DFT results

Within HSE, KMg4PAs2 in P4/mmm (external pressure of 4 GPa) is found to have a calculated energy gap of 1.50 eV.

Within TASK, TlNa4Cl5 in Immm is found to have an electron band mass of 1.03 mₑ.

Within vdW-DF-cx, SnMo3S2Se6 in P3m1 is found to have a DOS within ~0.4 eV of EF of 0.193 states/eV per atom.

MgTi2Pt9 in P4/mmm was studied in SevenNet-l3i5 (machine-learned potential), where its compression modulus equals 212 GPa.